Calculated properties

Compound; Symmetry; System; Theory; Result
IrAg2Zn5; C2/m; neutral Ag vacancy, 32-atom cell; DFT-PBEsol; DOS within ~0.4 eV of EF 0.310 states/eV per atom
La2Ru2Al; Immm; (100) surface, 4.0 Å film; DFT-PBEsol; surface energy per unit area 1.16 J/m2